{"compound": "Mg5ZnSSe5", "space_group": "Pm", "method": "PBEsol", "calculated E_g (direct) [eV]": 2.206}
{"compound": "Zr2AlN MAX phase", "system": "+1.6% biaxial strain in the (0001) plane", "method": "PBE", "N(E) within ~0.2 eV of E_F [states/eV per atom]": 0.387, "strain energy [meV per atom]": 7.218, "average in-plane stress (σ_xx + σ_yy)/2 (tensile > 0) [GPa]": 4.284}
{"compound": "orthorhombic TiVGe4", "space_group": "F222", "method": "revPBE", "N(E) within ~0.2 eV of E_F [states/eV per atom]": 0.483, "arithmetic mean of the Voigt and Reuss shear moduli [GPa]": 74.61, "Young's modulus E in the Hill approximation [GPa]": 181.0}
{"compound": "rhombohedral AuAlCl4", "space_group": "R-3m", "method": "PBE+D3(BJ)", "N(E) within ~0.2 eV of E_F [states/eV per atom]": 1.009}
{"compound": "rhombohedral PtPdNi2", "space_group": "R3m", "method": "MACE-MPA-0 (machine-learned potential)", "E_f [eV/atom]": 0.0}
{"compound": "cubic mercury(II) phosphide", "space_group": "Pn-3m", "method": "PET-MAD-S 1.6 (machine-learned potential)", "remark": "without LO-TO splitting", "maximum zone-center phonon frequency (no LO-TO splitting) [cm⁻¹]": 189}
{"compound": "orthorhombic FeSbI", "space_group": "Pmn2_1", "method": "SevenNet-0 (machine-learned potential)", "remark": "doubtful: it relaxed to a cell whose proportions differ from the given one's by over 8%", "lowest q = 0 optical phonon frequency ν_opt (minus sign if imaginary) [cm⁻¹]": 72.33}
{"compound": "SiSn", "space_group": "C2/c", "system": "-1% biaxial strain in the (001) plane", "method": "r²SCAN", "strain energy [meV per atom]": 1.934, "average in-plane stress (σ_xx + σ_yy)/2 (tensile > 0) [GPa]": -1.165}
{"compound": "AlBP2", "space_group": "P3m1", "system": "-2% biaxial strain in the (0001) plane", "method": "PBEsol", "volume [Å^3/atom]": 15}
{"compound": "trigonal Pb3SSeTe", "space_group": "P3m1", "method": "PBEsol", "second-order elastic constant C33 [GPa]": 73.69, "second-order elastic constant C44 [GPa]": 47.66, "isotropic Poisson ratio (VRH)": 0.263, "isotropic aggregate V_P [km/s]": 3.342, "polycrystalline transverse sound velocity [km/s]": 1.896, "θ_D from the mean sound velocity [K]": 204.2}
{"compound": "trigonal magnesium sulphide", "space_group": "P3m1", "system": "+2% biaxial strain in the (0001) plane, other dimensions held", "method": "r²SCAN", "calculated E_g (direct) [eV]": 3.849}
{"compound": "monoclinic germanium", "space_group": "C2/m", "method": "PBE", "N(E) within ~0.4 eV of E_F [states/eV per atom]": 0.436}
{"compound": "SrAl4", "space_group": "I4/mmm", "system": "+0.8% biaxial strain in the (100) plane", "method": "PBEsol", "volume [Å^3/atom]": 22}
{"compound": "rhombohedral Li2BiSbO6", "space_group": "R3", "method": "LDA", "hole conductivity effective mass (directional harmonic mean) [m0]": 3.266}
{"compound": "Ga6AlN7", "space_group": "C2/m", "system": "on the lattice of Sc6AlN7", "method": "LDA", "calculated E_g [eV]": 0.0}
{"compound": "tetragonal ordered ZnSe0.4Te0.6", "space_group": "I-4m2", "method": "PBE", "electron effective mass [m0]": 0.08}